First-principles data

r²SCAN predicts that a neutral vanadium vacancy defect (Va_V) in MgVCo2 intermetallic [P4/mmm, #123] (32-atom cell, from the pure elements) (remark: doubtful) has a ΔE_f of 3.86 eV. EV93 gives a 2D form of SbSeCl [P21/m, #11] (3 layers) a m_e* of 0.30 m_0. PBEsol predicts that the (1 1 0) face of TaRu2In intermetallic [Fm-3m, #225] (6.7 Å film) has a surface energy per unit area of 2.35 J/m². r²SCAN gives ordered AgTa0.75Nb0.25O3 [Im-3m, #229] a formation enthalpy of -2.17 eV/atom. PBEsol gives a neutral Sb vacancy defect (VSb) (next to 3 Pt and 1 Sb) in manganese platinum antimonide (MnPt3Sb8) [R-3, #148] (24-atom cell) (remark: not the ground state) a density of states within about 0.4 eV of the Fermi energy of 0.469 states/eV per atom, a spin polarization near the Fermi level of -25.64 %, a M_tot per cell of 5.707 μ_B and a maximum site-projected spin moment of 2.915 μ_B. r²SCAN gives a neutral Cu vacancy defect (VCu) in barium copper gold oxide (Ba2CuAuO4) [P4/mmm, #123] (32-atom cell) a mean outward NN displacement Δr around the defect of 0.131 Å and a maximum host-atom displacement of 0.144 Å. HSE06 predicts that Ga replacing Al (GaAl) in MgPt9Al2 intermetallic [P4/mmm, #123] (1 in 8) has a density of states within about 0.4 eV of the Fermi energy of 0.514 states/eV per atom. PBEsol predicts that Li replacing Au (LiAu) in strontium gold silicide (SrAuSi) [P-6m2, #187] (1 in 8) has a density of states within about 0.4 eV of the Fermi energy of 0.564 states/eV per atom. HSE06 gives the (010) surface of PbSnSSe [Cm] (12.6 Å film) a calculated minimum vertical band gap of 1.844 eV. HSE06 predicts that Cu2ZnGeSe4 (copper zinc germanium selenide) [Fmm2, #42] has a calculated E_g of 0.83 eV. In the lab, Cu2ZnGeSe4 (phase not stated) shows a band gap of 1.63 eV (direct). PBEsol gives P replacing As (PAs) (site 5 of 7) in indium gallium arsenide (InGa6As7) [Cm, #8] (1 in 21) a ΔE_sub of -0.11 eV. HSE06 gives a neutral N vacancy (next to 3 Al and 1 Ga) in Ga2AlN2P [P3m1] (24-atom cell) a density of states within about 0.4 eV of the Fermi energy of 0.136 states/eV per atom.